{"compound": "TiMnAu4Zn2", "space_group": "P4/mmm", "method": "PBEsol+DMFT", "largest persistent d-electron local moment in the paramagnet [μB]": 3.732, "largest instantaneous d-electron local moment [μB]": 3.825}
{"compound": "CrMnSe4", "space_group": "C2/m", "method": "PBEsol+DMFT", "largest persistent d-electron local moment in the paramagnet [μB]": 3.074, "largest instantaneous d-electron local moment [μB]": 3.322}
{"compound": "Al₅TiW₂", "space_group": "P4/mmm", "system": "[110] axis strained uniaxially by -0.5%", "method": "PBEsol+DMFT", "largest persistent d-electron local moment in the paramagnet [μB]": 0.177, "largest instantaneous d-electron local moment [μB]": 1.582, "QP mass enhancement": 1.060}
{"compound": "Co7Ge", "space_group": "Pmm2", "method": "PBEsol+DMFT", "largest persistent d-electron local moment in the paramagnet [μB]": 0.668, "largest instantaneous d-electron local moment [μB]": 1.600, "QP mass enhancement": 1.946}
{"compound": "MgZrCoIn", "space_group": "P4222", "method": "PBEsol+DMFT", "largest persistent d-electron local moment in the paramagnet [μB]": 0.166, "largest instantaneous d-electron local moment [μB]": 1.479, "QP mass enhancement": 1.190}
{"compound": "La2Ni4ZnAl3", "space_group": "P-4m2", "method": "PBEsol+DMFT", "largest persistent d-electron local moment in the paramagnet [μB]": 0.073, "largest instantaneous d-electron local moment [μB]": 0.970, "QP mass enhancement": 1.138}
{"compound": "Sn2CrTe2F2", "space_group": "P-4m2", "system": "+3% biaxial strain in the (001) plane", "method": "PBEsol+DMFT", "remark": "not the ground state", "largest persistent d-electron local moment in the paramagnet [μB]": 4.379, "largest instantaneous d-electron local moment [μB]": 4.466}
{"compound": "CFe₂LaZn₂", "space_group": "P4/mmm", "system": "at the lattice parameters of LaRu₂Zn₂C", "method": "PBEsol+DMFT", "largest persistent d-electron local moment in the paramagnet [μB]": 1.196, "largest instantaneous d-electron local moment [μB]": 2.085, "QP mass enhancement": 2.336}
{"compound": "FeS₄W₃", "space_group": "P1̄", "method": "PBEsol+DMFT", "largest persistent d-electron local moment in the paramagnet [μB]": 2.951, "largest instantaneous d-electron local moment [μB]": 3.050}
{"compound": "bixbyite Ni₂O₃", "method": "PBEsol+DMFT", "largest persistent d-electron local moment in the paramagnet [μB]": 0.967, "largest instantaneous d-electron local moment [μB]": 1.480, "QP mass enhancement": 4.518}
{"compound": "Ru₄SbSc₃", "space_group": "R3̄m", "method": "PBEsol+DMFT", "largest persistent d-electron local moment in the paramagnet [μB]": 0.074, "largest instantaneous d-electron local moment [μB]": 1.426, "QP mass enhancement": 1.096}
{"compound": "AlMn₃Ta₂", "space_group": "P4/mmm", "method": "PBEsol+DMFT", "largest persistent d-electron local moment in the paramagnet [μB]": 1.487, "largest instantaneous d-electron local moment [μB]": 2.426, "QP mass enhancement": 2.554}